MnPt2Ni5 [Pmmm] by r²SCAN → density of states within about 0.4 eV of the Fermi level 0.885 states/eV per atom, spin polarisation near the Fermi level -60.05 %, largest spin moment on one atom 3.849 μB
CuAl2O4 [Fd-3m], neutral Cu-on-Al antisite, 28-atom cell by GGA-PBEsol (remark: doubtful: the average over energy may be far from the value at the Fermi level itself, and can even change the other way) → density of states within about 0.4 eV of the Fermi level 0.562 states/eV per atom
Ti5NbAl6 [Immm], Si at the Al position (next to 4 Al, 2 Nb and 6 Ti), 1-in-18 replacement by r²SCAN+D3(BJ) → density of states within about 0.4 eV of the Fermi level 0.667 states/eV per atom
NaLi2CrO4 [I-42m], Ca at the Na position, 1-in-4 replacement by GGA-PBEsol → density of states within about 0.4 eV of the Fermi level 0.318 states/eV per atom, spin polarisation near the Fermi level 99.85 %, net spin moment of the cell 5 μB, largest spin moment on one atom 1.021 μB
Mn3Co5Ni2 [P4mm] by PBEsol+SOC (remark: not the ground state) → density of states within about 0.4 eV of the Fermi level 1.412 states/eV per atom, largest spin moment on one atom 1.641 μB, largest orbital moment on one atom, in size 0.075 μB
Cr2Co2NiPt3 [Fmmm] by r²SCAN (remark: doubtful: the cell isn't fully relaxed) → density of states within about 0.4 eV of the Fermi level 0.931 states/eV per atom, spin polarisation near the Fermi level 22.15 %, shear modulus (Hill average) 48.55 GPa, Young's modulus (Hill average) 125.8 GPa, highest zone-centre vibration of the computed cell 282.8 cm⁻¹, largest spin moment on one atom 3.068 μB
Mn3N2 [I4/mmm], Ag at the Mn position (5-fold site), 1-in-24 replacement by vdW-DF2 → density of states within about 0.4 eV of the Fermi level 0.672 states/eV per atom, spin polarisation near the Fermi level 5.12 %, net spin moment of the cell 3.013 μB, largest spin moment on one atom 2.709 μB
Ti6InBi [Pm-3], neutral antisite Ti on the In sublattice, 32 atoms/cell by GGA-PBEsol → density of states within about 0.4 eV of the Fermi level 1.410 states/eV per atom
Pt2SnSi2 [P6_3/mmc], As at the Sn position, 1-in-8 replacement by BLYP → density of states within about 0.4 eV of the Fermi level 0.334 states/eV per atom
MgAgZn [P-6m2], Cd at the Zn position, 1-in-12 replacement by GGA-PBEsol → density of states within about 0.4 eV of the Fermi level 0.263 states/eV per atom
Cr3As [Pm-3n], neutral interstitial H, 32 atoms/cell by OFR2 → density of states within about 0.4 eV of the Fermi level 0.880 states/eV per atom
NbRh [Pmma], Cd substituting for Rh (site 2 of 2), 8.33% Cd by HSE → density of states within about 0.4 eV of the Fermi level 0.671 states/eV per atom
Mn5Si3-type Zr5Si3 [P63/mcm] by r²SCAN+rVV10 → density of states within about 0.4 eV of the Fermi level 0.478 states/eV per atom
Hf3Ta4NbC8 [P2/m] by r²SCAN → density of states within about 0.4 eV of the Fermi level 0.263 states/eV per atom
ikunolite (Bi4S3) [R-3m], P at the S position (6-fold site), 1-in-12 replacement by rVV10 → density of states within about 0.4 eV of the Fermi level 0.204 states/eV per atom
Sc5Ge3 [P6_3/mcm], Lu at the Sc position (8-fold site), 1-in-20 replacement by SOGGA11 → density of states within about 0.4 eV of the Fermi level 0.670 states/eV per atom